Calculated properties

Crystal  Case  Functional  Remark  Result
amorphous SiO2 with 4.1 OH per nm²  reaction [C6H5N]H* + MoO2Cl2 → [C6H5N]MoO2Cl* + HCl at a full inhibitor layer of aniline (bound by aniline + OH* → C6H6N* + H2O; 3.4 per nm²), 1.45 nm² cell, gas at 10 Pa  transition-state theory on ωB97M-V//r2SCAN+rVV10  not checked against measurements; one patch of a glass that a learned potential made; the slab has a lower form; with estimated vibrations  common logarithm of the forward reaction rate coefficient (per second, from the adsorbed state) at 400 °C -0.6
interstitial H defect in the near-interface region of a HfO₂/SiO₂/Si₀.₅Ge₀.₅(001) stack with the Si₀.₅Ge₀.₅ strained to match Si  0.3 Å into the Si0.5Ge0.5 from interface 1, the upper (001) face of Si0.5Ge0.5 against SiO2, bonded to 1 Ge + 1 Si at charge +1, bonded to 1 Si at charge -1, Fermi level at the VBM of Si0.5Ge0.5, against H2 molecules  HISS  one site in one model; not checked against measurements  formation energy of the defect with charge q = +1 0.79 eV; formation energy of the defect with charge q = -1 1.78 eV
a parallel bilayer of MoS2 sliding from AbA BcB to AbA CaC stacking  at +1% biaxial strain, sites lettered from the bottom, anions in capitals  r2SCAN+rVV10  not checked against measurements  in-plane lattice parameter a constrained to the monolayer value with the stated strain applied 3.203 Å; change in the potential step ΔV = V(vacuum above) − V(vacuum below) 114.7 mV; switchable P_2D (half the absolute change in vertical dipole per area) 0.508 pC/m; interlayer BE 21.24 meV/Å²; sliding energy barrier 15.10 meV per unit cell; area-normalized sliding barrier 1.699 meV/Å²
fluorine incorporated in place of oxygen in an amorphous oxide of In, Ga and Zn in the atomic ratio 3:2:1  at an O site originally bonded to Ga at 1.88 Å, Zn at 2.15 Å, In at 2.17 Å, Ga at 2.25 Å  HSE06 (relaxed in HSE06)  a learned potential made the glass; not checked against measurements; one site in one model  ΔE for filling V_O with ½F₂ (q = 0 → +1, EF = E_CBM, negative if favorable) -3.92 eV; ΔE for filling V_O with ½F₂ (q = +2 → +1, EF = E_CBM, negative if favorable) -4.41 eV